First-principles data

At the rev-vdW-DF2 level, BiSb3Se6 in Cm shows a calculated E$_{gap}$ (HOMO-LUMO) of 0.107 eV.
At the vdW-DF-cx level, the neutral zinc vacancy in tetragonal CaZn$_{4}$Al$_{2}$ in I4/mmm, no. 139 (simulation box of 28 atoms) shows a DOS within ~0.4 eV of E$_{F}$ of 0.348 states/eV per atom.
According to TPSS, hexagonal TaNb$_{6}$C$_{2}$N$_{5}$ in P$\bar{6}$m2, no. 187 (remark: doubtful: it includes the strain energy of another functional's geometry) has a ΔH$_{f}$ of -0.98 eV/atom.
At the LDA level, the (010) surface of Au7Ag5 in C2/m (4.3 Å film) shows a workfunction of 5.10 eV.
At the BLYP level, orthorhombic Fe$_{4}$Co$_{4}$PtNi in Amm2, no. 38 shows a DOS within ~0.2 eV of E$_{F}$ of 0.998 states/eV per atom, a spin polarisation near the Fermi level of -53.03 % and a maximum spin magnetic moment on a single atom of 2.653 Bohr magnetons.
According to r2SCAN, tetragonal HfZr$_{2}$Pt$_{4}$Sb$_{4}$ in I$\bar{4}$2m, no. 121 has a cell length a of 6.371 Å and a cell parameter along the c axis of 12.53 Å.
At the BEEF-vdW level, a (10-10) film of Mg2Ir3Sb (about 8 Å thick (on the ordered crystal's own axes), with In for the outermost Mg) shows a workfunction of 4.68 eV.
At the HSE06 level, bismuth at the tellurium position in triclinic Pb$_{4}$S$_{2}$SeTe in P$\bar{1}$, no. 2 (substituted fraction x = 1/4) (remark: doubtful: it includes the strain energy of another functional's geometry) shows a substitutional energy of 1.97 eV.
At the r2SCAN+D3(BJ) level, the (100) surface of orthorhombic YB$_{2}$C in Pbam, no. 55 (10.0-Å-thick slab) shows a workfunction of 2.96 eV.
According to r2SCAN+rVV10, bismuth at the tin position in a sheet of TiNiSnS$_{3}$ (substituted fraction x = 1/6) has a DOS within ~0.4 eV of E$_{F}$ of 0.359 states/eV per atom.
According to PBEsol, a neutral K vacancy (site 2 of 2) in RbK2LaI6 in #146 (supercell of 30 atoms) has a total magnetic moment per cell of 1 Bohr magnetons and a maximum spin magnetic moment on a single atom of 0.122 Bohr magnetons.
According to LDA, trigonal ZrP$_{2}$O$_{6}$F$_{2}$ in P$\bar{3}$m1, no. 164 has a calculated direct band gap of 4.204 eV.
At the optB88-vdW level, the neutral tin vacancy in rhombohedral AgSnBi in R$\bar{3}$m, no. 166 (simulation box of 24 atoms) shows a DOS within ~0.4 eV of E$_{F}$ of 0.310 states/eV per atom.
According to r2SCAN, Ir substituting for Sc (site 1 of 2) in Y3ScO6 in R-3 (1 in 4) has a substitutional energy of 8.01 eV.
At the PET-MAD-S 1.6 (machine-learned potential) level, a neutral rhodium antisite on the hafnium site in rhombohedral Hf$_{2}$RhAl$_{3}$ in R$\bar{3}$m, no. 166 (24-atom host supercell, chemical potentials taken from the elemental phases) shows a formation enthalpy of -0.12 eV.
At the LDA level, copper at the iron position in ε-FeSi (substituted fraction x = 1/16) (remark: doubtful: it includes the strain energy of another functional's geometry) shows a substitutional energy of 1.18 eV.
At the BEEF-vdW level, a film with its surfaces parallel to the (110) planes of Ca$_{2}$Pd$_{2}$In$_{3}$ (approximately 8 Å thick, indexed in the ordered unit cell, with Li on the outermost Ca sites) shows a calculated bandgap of 0.00 eV.
At the PBEsol level, silicon at the tungsten position (site 2 of 2) in monoclinic WO$_{3}$ in P2$_{1}$/c, no. 14 (substituted fraction x = 1/8) shows a total magnetic moment per cell of 2 Bohr magnetons and a maximum spin magnetic moment on a single atom of 0.495 Bohr magnetons.
At the HSE06 level, RuSn4 in Ccce (remark: doubtful) shows a DOS within ~0.2 eV of E$_{F}$ of 0.347 states/eV per atom.
According to vdW-DF-C09, iridium at the cobalt position in monoclinic Ti$_{4}$CoAl$_{3}$ in Cm, no. 8 (substituted fraction x = 1/5) has a DOS within ~0.4 eV of E$_{F}$ of 0.958 states/eV per atom.
According to r2SCAN+SOC, the (001) surface of tetragonal YNi$_{4}$Sn$_{6}$ in I$\bar{4}$2m, no. 121 (9.3-Å-thick slab) (remark: doubtful: it includes the strain energy of another functional's geometry) has a surface energy σ of 0.59 J m-2.
According to PET-OMat-S (machine-learned potential), tetragonal ordered Mg$_{0.2}$Zn$_{0.8}$Sc in P4/mmm, no. 123 has a ΔH$_{f}$ of -0.31 eV/atom.
According to r2SCAN+rVV10, orthorhombic SnSi$_{4}$C$_{3}$Ge$_{2}$ in Imm2, no. 44 has a mean atomic volume of 16.0 Å3/atom.
According to WC, the (110) surface of tetragonal ordered Ba$_{0.5}$Sr$_{0.25}$Ca$_{0.25}$ in P4mm, no. 99 (16.9-Å-thick slab) has a workfunction of 1.03 eV.